{"formula": "rhombohedral Al2 Ga1 Sb3", "sg": "R3, #146", "xc": "PET-OMAD-S (machine-learned potential)", "ΔEf [eV atom⁻¹]": -0.11}
{"formula": "orthorhombic O5 Ta2", "sg": "Pbam, #55", "xc": "revTPSS", "remark": "doubtful: it includes the strain energy of another functional's geometry", "ΔEf [eV atom⁻¹]": -2.65, "measured": "O5 Ta2 (phase not stated): formation enthalpy -2090 kJ/mol (298 K)"}
{"formula": "tetragonal Ag2 Ni1 Sn1", "sg": "P4/mmm, #123", "xc": "GGA-PBEsol", "ΔEf [eV atom⁻¹]": 0.03}
{"formula": "Er2SbO2", "sg": "I4/mmm", "xc": "SevenNet-l3i5 (machine-learned potential)", "ΔEf [eV atom⁻¹]": -2.74}
{"formula": "rhombohedral Cd4 Hg1 S1 Se4", "sg": "R3m, #160", "xc": "HSE", "ΔEf [eV atom⁻¹]": -0.68}
{"formula": "trigonal H2 S1 Sc2 Se1", "sg": "P-3m1, #164", "xc": "GGA-PBEsol", "ΔEf [eV atom⁻¹]": -1.36}
{"formula": "VHfS3Se", "sg": "P3m1", "xc": "r²SCAN+rVV10", "ΔEf [eV atom⁻¹]": -1.39}
{"formula": "monoclinic H4 Rb4 S1 Se2 Te1", "sg": "Cm, #8", "xc": "PET-OMat-S+D3(BJ) (machine-learned potential)", "ΔEf [eV atom⁻¹]": -0.71}
{"formula": "TiCu2", "sg": "Cmcm", "xc": "optPBE-vdW", "ΔEf [eV atom⁻¹]": -0.11}
{"formula": "ZrCuAl2", "sg": "Cmcm", "xc": "GGA-PBEsol", "ΔEf [eV atom⁻¹]": -0.42}
{"formula": "monoclinic In2 Na2 Se3 Te1", "sg": "C2, #5", "xc": "SCAN+rVV10", "remark": "doubtful: it includes the strain energy of another functional's geometry", "ΔEf [eV atom⁻¹]": -0.86}
{"formula": "monoclinic Cs1 In1 O4 Rb1 Tl1", "sg": "P2/m, #10", "xc": "DFT-LDA", "remark": "doubtful: it includes the strain energy of another functional's geometry", "ΔEf [eV atom⁻¹]": -1.56}